First-principles data

| compound | space group | theory | calculated bandgap energy [eV] |
|---|---|---|---|
| Cs₂Hg₅Br₂Cl₁₀ | C2/m | HSE06 | 3.25 |
| B₄O₅F₂ | Pnma | DD-r2SCANH | 13.52 |